Calculated properties

Compound & System & Functional & Remark & Result \\
\hline
Sn–Te pair (neutral atoms, isolated) & lowest-energy electronic solution found, vs. two non-interacting atoms & scalar-relativistic r2SCAN & not checked against measurements & potential energy of interaction with the atoms 0.35 Å apart 9508.2 eV; potential energy of interaction with the atoms 0.4 Å apart 6644.4 eV; potential energy of interaction with the atoms 0.45 Å apart 4827.2 eV; potential energy of interaction with the atoms 0.5 Å apart 3582.0 eV; potential energy of interaction with the atoms 0.6 Å apart 2029.7 eV; potential energy of interaction with the atoms 0.7 Å apart 1188.7 eV \\
α-cristobalite SiO2(101) with 4.9 single silanols per nm² & C atom (in CHNO; bonded to O and N, and to O of the surface) of reacted HNCO (turned into CH2NO2 (with OH from the slab, on Si)), coverage 0.61 per nm² & HSE06 ΔSCF on r2SCAN+rVV10 geometries & not checked against measurements; other products may be lower & C 1s binding energy shift relative to C bonded to O and N in gas-phase HNCO -0.28 eV \\
reaction SiCH3* + H* → CH4* + Si* on Si-terminated hexagonal MoSi2(10-11) & - & harmonic transition-state theory on RPBE//rev-vdW-DF2 & - & log10(k$_{f}$/s⁻¹) at 200 °C, per site at unit coverages -8.6; log10(k$_{f}$/s⁻¹) at 300 °C, per site at unit coverages -4.8; log10(k$_{f}$/s⁻¹) at 400 °C, per site at unit coverages -2.1; log10 of the reverse reaction rate per site in s⁻¹ at unit coverages and 300 °C -4.8 \\
an extra Mo atom in amorphous W2N & relaxed from the largest voids, mean over sites & PBEsol on r2SCAN geometries & the same calculation in r2SCAN missed its lab check; a learned potential made the glass; the glass settled further at some sites; some hops end in hardly any well; single hops understate the barrier to diffusion & minimum single-hop barrier 1.08 eV; E$_{sol}$ at the saddle point of the easiest hop, referenced to bulk Mo 1.49 eV \\